Calculated properties

H₂ interstitial in amorphous In-Ga oxide with a cation ratio of In:Ga = 2:1, mean over sites beside voids / DD-PBE0 + transition-state theory with r2SCAN prefactors (remark: a learned potential made the glass; not checked against measurements) / log10 of the hop frequency (s⁻¹) of H₂ over its lowest migration barrier at 100 °C, q = 0: -4.1 / log10 of the hop frequency (s⁻¹) of H₂ over its lowest migration barrier at 250 °C, q = 0: 0.6 / log10 of the hop frequency (s⁻¹) of H₂ over its lowest migration barrier at 400 °C, q = 0: 3.2